{"compound": "Ca2Pt6Si3", "space_group": "P-62m", "method": "r²SCAN", "reflectivity (450 nm) [%]": 50, "reflectivity (550 nm) [%]": 49, "reflectivity (633 nm) [%]": 54, "reflectivity (650 nm) [%]": 55}
{"compound": "Y2OsB6", "space_group": "Pbam", "method": "r²SCAN", "Re(ε) at 633 nm": 15, "imaginary permittivity ε″ at 633 nm": 14}
{"compound": "Ag3FeF8", "space_group": "P1", "method": "r2SCAN+U", "E_form [eV/atom]": -1.7}
{"compound": "orthorhombic LiBS3", "space_group": "Pnma", "method": "r²SCAN", "B 2p PDOS per atom integrated over occupied states": 2.3, "S 3p PDOS per atom integrated over occupied states": 4.4, "barycentre of the filled part of the S 3p band referenced to the valence band edge Ev [eV]": -3.53}
{"compound": "Ti4AgIn3", "space_group": "I4/mmm", "method": "r²SCAN", "average interband dielectric loss factor ε″ over the 800–2500 nm band": 34}
{"compound": "Cs4SnS4", "space_group": "P42/nmc", "method": "r2SCAN+rVV10", "CBM effective mass [mₑ]": 0.55}
{"compound": "Ti4CO5", "space_group": "C2/m", "method": "r2SCAN+U", "Ti 3d PDOS per atom integrated over occupied states": 2.2, "EF-referenced center of mass of the occupied Ti 3d partial DOS [eV]": -4.91, "C 2p PDOS per atom integrated over occupied states": 3.4, "EF-referenced center of mass of the occupied C 2p partial DOS [eV]": -4.22, "O 2p PDOS per atom integrated over occupied states": 4.9, "EF-referenced center of mass of the occupied O 2p partial DOS [eV]": -5.87}
{"compound": "monoclinic KCuCrSe2S", "space_group": "P21/m", "method": "r²SCAN", "net spin moment [μB per atom]": 0.4}
{"compound": "CsZnSnCl5", "space_group": "C2/c", "method": "r2SCAN+rVV10", "E_form [eV/atom]": -1.6}
{"compound": "Cu12Zn3Ga", "space_group": "P4/mmm", "method": "r²SCAN", "Cu 3d PDOS per atom integrated over occupied states": 9.8, "EF-referenced center of mass of the occupied Cu 3d partial DOS [eV]": -3.29, "Zn 3d PDOS per atom integrated over occupied states": 10, "EF-referenced center of mass of the occupied Zn 3d partial DOS [eV]": -7.74, "Ga 4s PDOS per atom integrated over occupied states": 1.4, "EF-referenced center of mass of the occupied Ga 4s partial DOS [eV]": -7.14}
{"compound": "hexagonal Zr5Sn3O", "space_group": "P63/mcm", "method": "r²SCAN", "average interband dielectric loss factor ε″ over the 800–2500 nm band": 25}
{"compound": "orthorhombic CaMgZn10", "space_group": "Pmmm", "method": "r²SCAN", "E_form [eV/atom]": -0.2}
{"compound": "triclinic C14H26NiO6", "space_group": "P-1", "method": "r2SCAN+rVV10", "electron effective mass at 25° from the a axis [mₑ]": 12, "electron effective mass me* at 19° to [1−10] [mₑ]": 27}
{"compound": "tetragonal Rb2KV2F7", "space_group": "I4/mmm", "method": "r2SCAN+U", "CBM effective mass [mₑ]": 0.57}
{"compound": "orthorhombic Nb6Mo5Co", "space_group": "Immm", "method": "r²SCAN", "Nb 4d PDOS at EF (states/eV/Nb atom)": 0.42, "Mo 4d PDOS at EF (states/eV/Mo atom)": 0.62, "Co 3d PDOS at EF (states/eV/Co atom)": 0.59}
{"compound": "monoclinic Ag3Zn8", "space_group": "C2/m", "method": "r²SCAN", "hyperbolic bandwidth [eV]": 0.00, "average interband dielectric loss factor ε″ over the 800–2500 nm band": 47}
{"compound": "triclinic C20H26Cl6N6O4Pu", "space_group": "P-1", "method": "r2SCAN+rVV10", "nearest-neighbour H–O distance [Å]": 0.97, "nearest-neighbour N–H distance [Å]": 1.03, "nearest-neighbour H–C distance [Å]": 1.08, "nearest-neighbour N–C distance [Å]": 1.34, "nearest-neighbour Pu–O distance [Å]": 1.74, "nearest-neighbour H–Cl distance [Å]": 2.01}
{"compound": "LaZn2Sb2", "space_group": "Cmcm", "method": "r²SCAN", "reflectivity (450 nm) [%]": 57, "reflectivity (550 nm) [%]": 56, "reflectivity (633 nm) [%]": 58, "reflectivity (650 nm) [%]": 57}
{"compound": "tetragonal Ba2LaPd4Sn3", "space_group": "P-4m2", "method": "r²SCAN", "electric field gradient Vzz at Ba [×10²¹ V/m²]": -4.45, "ηQ(Ba)": 0.85, "Ba quadrupolar coupling constant CQ (absolute value) [MHz]": 25.4, "highest ν_NQR(Ba) [MHz]": 14.1, "electric field gradient Vzz at La [×10²¹ V/m²]": 23.8, "ηQ(La)": 0.00}
{"compound": "trigonal CsKGeF6", "space_group": "P312", "method": "r2SCAN shifted to the HSE06 gap", "photon energy at which the direct absorption coefficient reaches 1 μm⁻¹ [eV]": 8.81, "computed absorption edge offset above Eg [eV]": 0.61, "photon energy at which the direct absorption coefficient reaches 10 μm⁻¹ [eV]": 9.30, "α_dir(589 nm) [per μm]": 0.00, "maximum theoretical PV efficiency for a 0.5-micrometer-thick absorber (direct absorption only) [%]": 0.0}
{"compound": "tetragonal Tl3PbBr5", "space_group": "P41", "method": "r2SCAN+rVV10", "Tl 6s PDOS per atom integrated over occupied states": 1.9, "barycentre of the filled part of the Tl 6s band referenced to the valence band edge Ev [eV]": -3.47, "Tl 6p PDOS per atom integrated over occupied states": 0.9, "Pb 6s PDOS per atom integrated over occupied states": 2.0, "barycentre of the filled part of the Pb 6s band referenced to the valence band edge Ev [eV]": -6.84, "Pb 6p PDOS per atom integrated over occupied states": 1.4}
{"compound": "YCu11Zn", "space_group": "C2/m", "method": "r²SCAN", "free-carrier plasma frequency [eV]": 5.26, "rms electron group velocity at EF [×10⁵ m/s]": 6.40, "ρ·λ [×10⁻¹⁶ Ω m²]": 12.1, "lowest plasma frequency ωp [eV]": 4.31, "Drude plasma energy (maximum over directions) [eV]": 5.71, "resistivity–mean free path product along the best axis [×10⁻¹⁶ Ω m²]": 10.5}
{"compound": "NiNpCl6", "space_group": "P-31m", "method": "r2SCAN+U+rVV10 shifted to the HSE06 gap", "n⊥c (λ = 589 nm)": 1.82, "refractive index at 589 nm for light polarized along c": 1.98}
{"compound": "triclinic MgMn2Fe2(PO4)4", "space_group": "P1", "method": "r2SCAN+U", "electron effective mass me* at 20° to [1−10] [mₑ]": 4.4, "electron effective mass me* at 7° to [110] [mₑ]": 8.1}
{"compound": "tetragonal RbKCaCl4", "space_group": "I4mm", "method": "r2SCAN+rVV10 shifted to the HSE06 gap", "photon energy at which the direct absorption coefficient reaches 1 μm⁻¹ [eV]": 6.37, "computed absorption edge offset above Eg [eV]": 0.16, "photon energy at which the direct absorption coefficient reaches 10 μm⁻¹ [eV]": 7.19, "α_dir(589 nm) [per μm]": 0.00, "maximum theoretical PV efficiency for a 0.5-micrometer-thick absorber (direct absorption only) [%]": 0.0}
{"compound": "rhombohedral InHfSe2", "space_group": "R3m", "method": "r2SCAN+rVV10", "⟨V_Bader⟩(In) [Å^3]": 30.5, "⟨V_Bader⟩(Hf) [Å^3]": 13.2, "⟨V_Bader⟩(Se) [Å^3]": 28.7}
{"compound": "hexagonal ordered PtSb0.75As0.25", "space_group": "P-6m2", "method": "r²SCAN", "interband contribution to ε2 at 0.5 eV": 89, "interband contribution to ε2 at 0.75 eV": 56, "interband contribution to ε2 at 1 eV": 43, "interband contribution to ε2 at 1.25 eV": 38, "interband contribution to ε2 at 1.5 eV": 32, "interband contribution to ε2 at 2 eV": 16}
{"compound": "Pb3Ho2Sn3S12", "space_group": "Pmc21", "method": "r2SCAN shifted to the HSE06 gap", "na(589 nm)": 3.19, "index of refraction for b-polarized light (589 nm)": 3.33, "refractive index at 589 nm for light polarized along c": 3.37}
{"compound": "monoclinic K3PdSc2O6", "space_group": "C2/m", "method": "r²SCAN", "hole effective mass mh* at 3° from [100] [mₑ]": 11, "hole mass along the b-axis [mₑ]": 32}
{"compound": "montroydite (HgO)", "space_group": "Pnma", "method": "r2SCAN+rVV10", "Hg 5d PDOS per atom integrated over occupied states": 9.7, "barycentre of the filled part of the Hg 5d band referenced to the valence band edge Ev [eV]": -5.66, "O 2p PDOS per atom integrated over occupied states": 5.1, "barycentre of the filled part of the O 2p band referenced to the valence band edge Ev [eV]": -2.67}
{"compound": "monoclinic Bi2MgAlO6", "space_group": "P21/c", "method": "r²SCAN", "⟨V_Bader⟩(Bi) [Å^3]": 15.6, "⟨V_Bader⟩(Mg) [Å^3]": 4.5, "⟨V_Bader⟩(Al) [Å^3]": 3.2, "⟨V_Bader⟩(O) [Å^3]": 12.5}
{"compound": "orthorhombic Tb3Pt2Ga9", "space_group": "Immm", "method": "r²SCAN", "lightness in the CIE L*a*b* color space": 79, "CIE 1976 a* coordinate": 1, "CIELAB b* (+ yellow, − blue)": 0.00, "CIE 1976 a,b chroma": 1}